[r²SCAN+rVV10] LuOBr (lutetium oxybromide) (space group No. 129): net moment = 0.00 μB/atom
[optB86b-vdW] In2K2Rb2O3 (space group No. 2): net moment = 0.00 μB/atom
[PBE] Rh11Nb (space group No. 189): net moment = 0.00 μB/atom
[r2SCAN] Rb2H2TeO5 (space group No. 2): net moment = 0.00 μB/atom